Computed values

At the r²SCAN level, Os4Al13 [C2/m] shows a mean atomic volume of 15 Å³/atom. According to r²SCAN, SrCoRuSi2 [I-4m2] has a real part of the dielectric constant at a wavelength of 633 nm of 3.8 and an Im(ε) at 633 nm of 13.